Simulation summary

crystal & symmetry & case & method & remark & result \\
\hline
wurtzite ZnTe & P63mc & Ga substituting for Zn, under +1% of biaxial strain in the (0001) plane, 25% Ga & LDA (VWN) & - & computed HOMO-LUMO gap 0.000 eV \\
BaCO$_{3}$ (barium carbonate) & #62 & (0 0 1) face, 13.3 Å slab & HSE06@PBE & - & electron affinity χ 0.55 eV \\
NbTaLi$_{2}$O$_{6}$ & #146 & neutral missing niobium atom, 40 atoms/cell & RPBE & doubtful & net spin magnetisation per cell 5 μB \\
Cu2Bi2Al2S3Cl8 & P63/m & Pb substituting for Bi, 1 in 4 & LDA & doubtful: it includes the strain energy of another functional's geometry & energy of substitution -0.20 eV \\